First-principles data

crystal & case & functional & remark & result \\
\hline
cyclo[C(CH2CH3)CH(O)CHCHCHCH] adsorbed on Ru(10-15) & - & optB88-vdW//rev-vdW-DF2 & the same calculation in rev-vdW-DF2 missed its lab check & formation energy E_f with respect to gaseous CH4, H2O and H2 5.48 eV \\
SiH3 on F-precovered Mo(110) (7.1 F/nm²) & surface cell area 1.12 nm² & optB88-vdW//rev-vdW-DF2 & the same calculation in rev-vdW-DF2 missed its lab check on clean surfaces; the layer rearranges into a higher form than its reference, and a lower one may exist; an adsorbed state may be short-lived & formation energy with SiH4(g) and H2(g) as reference states -1.36 eV; ΔE_ads relative to the clean surface (positive = weaker adsorption) 0.59 eV \\